First-principles data

| crystal | space group | case | method | remark | result | measured |
|---|---|---|---|---|---|---|
| Sc2PSe | Pmmn, #59 | +0.75% (001) biaxial strain | GGA-PBEsol | - | D(E) averaged from about 0.2 eV below to about 0.2 eV above EF 0.335 states/eV per atom; E_strain 1.349 meV/atom; direction-averaged in-plane stress σip (positive for tension) 1.461 GPa | - |
| zinc-blende PbTe | - | - | GGA-PBEsol | - | me* 0.47 m_e | PbTe (cubic, Fm-3m): electron mass 0.22 m_e (298 K) |
| TeF6 | Im-3m, #229 | external pressure of 6 GPa | HSE06+D3 | - | mean atomic volume 14.5 Å³/atom | - |
| WO2 | Pbcn | - | r²SCAN | - | D(E) averaged from about 0.4 eV below to about 0.4 eV above EF 0.247 states/eV per atom | - |
| GaRhLi2 | F-43m, #216 | +2.4% (001) biaxial strain | N12 | - | lowest zone-center optical phonon frequency (negative if imaginary) 187.8 1/cm | - |
| Hg5MgS3Te3 | P3m1, #156 | - | MACE-MPA-0 (machine-learned potential) | - | VRH shear modulus G 13.89 GPa; Hill Young's modulus EH 37.28 GPa; second-order elastic constant C11 59.96 GPa; second-order elastic constant C12 33.24 GPa; second-order elastic constant C13 25.88 GPa; second-order elastic constant C33 64.03 GPa | - |
| rock-salt HgS | Fm-3m, #225 | - | rev-vdW-DF2 | - | polycrystalline longitudinal elastic wave velocity vl 3.314 km/s; transverse wave speed cT in a polycrystalline solid 1.472 km/s; Debye temperature from elastic wave velocities 178.7 K | HgS (cinnabar, P3121): longitudinal speed of sound 2.4 km/s, transverse speed of sound 1.27 km/s; HgS (phase not stated): Debye temperature 152 K (calorimetric, extrapolated to 0 K) |
| Ta3Co5 | Cmmm | at 16 GPa | EAM (force field) | doubtful: it relaxed to a cell whose proportions differ from the given one's by over 8% | mean atomic volume 12.2 Å³/atom | - |